{"formula": "Sn6SiO8", "sg": "P6_3mc", "xc": "HSE06@PBE", "computed energy gap [eV]": 2.39}
{"formula": "VSi5C6", "sg": "P-4m2", "case": "+2.25% strain along [001], no Poisson relaxation", "xc": "GFN1-xTB (tight binding)", "D(E) averaged from about 0.4 eV below to about 0.4 eV above EF [states/eV per atom]": 0.395, "E_strained − E_unstrained [meV atom⁻¹]": 4.376, "uniaxial stress (+ tensile, − compressive) [GPa]": 5.340}
{"formula": "GeSb2Se4", "case": "sheet, +3.6% biaxial strain in its plane", "xc": "rev-vdW-DF2", "E_strained − E_unstrained [meV atom⁻¹]": 17.39, "mean normal membrane stress (tension positive) [N/m]": 3.777}
{"formula": "YIn2AlO6", "sg": "R3", "case": "+0.8% uniaxial strain along [0001]", "xc": "HSE06@PBE", "computed energy gap [eV]": 3.89}
{"formula": "HfSe2", "case": "two-dimensional crystal, +2.4% in-plane uniaxial strain perpendicular to the shortest lattice vector", "xc": "PBE", "remark": "without LO-TO splitting", "ω_max(Γ) [cm-1]": 218}
{"formula": "LaInSc2O6", "sg": "R32", "xc": "LAK", "computed energy gap [eV]": 3.04}
{"formula": "HfPt2SSe5", "case": "sheet, +2% uniaxial strain along a shortest lattice vector", "xc": "PW91", "remark": "doubtful", "E_vac − E_CBM [eV]": 4.79}
{"formula": "Sr2Ca2Sb2O", "sg": "Imm2", "xc": "PBEsol", "bulk elastic modulus [GPa]": 44}